Calculated properties

Compound  Symmetry  Case  Functional  Remark  Principal ²⁹Si hyperfine value (smallest in size) [MHz]  Principal ²⁹Si hyperfine value (middle in size) [MHz]  Principal ²⁹Si hyperfine value (largest in size) [MHz]
4H-SiC  P63mc  interstitial Pt, 4H polytype, charge -1, spin 1/2, about C1 symmetry, nucleus: Si with 4 C at 1.79 to 1.90 Å, 2.75 Å from the atom with the most spin  hybrid DFT (HSE06)  the isotropic part lacks core polarization  -39.2  -39.6  -41.5